Simulation summary

Q: What does rev-vdW-DF2 give for the Rb2ZrCl4Br2 (010) surface (space group #12) (d_slab = 7.2 Å) (remark: doubtful: it includes the strain energy of another functional's geometry)?
A: The surface energy γ is 0.15 J/m².

Q: What does HSE06 give for Rh4Ni (space group I4/mmm)?
A: The DOS within ~0.4 eV of EF is 0.909 states/eV per atom.

Task: estimate the r2SCAN+SOC result for Au substituting for Pt in L11 PtCu (space group R-3m) (1 in 16).
Answer: DOS within ~0.4 eV of EF 0.455 states/eV per atom

Q: What does SOGGA give for the CaCuSn (100) surface (space group #129) (d_slab = 6.7 Å) (remark: doubtful)?
A: The DOS within ~0.2 eV of EF is 0.602 states/eV per atom.